formula; symmetry; system; functional; RPA-corrected ruthenium vacancy formation energy [eV]
Ru2TaSn; I4/mmm; neutral Ru vacancy; r²SCAN with the RPA's correction; 1.27